Crystal; Case; Theory; Remark; Energy relative to 0.5 anatase TiO2 + 0.5 rutile SnO2 [meV per formula unit]
anatase TiO2/SnO2 (001) superlattice; alternating 2 and 2 cation planes, zero stress; PBEsol; not checked against measurements; 190.7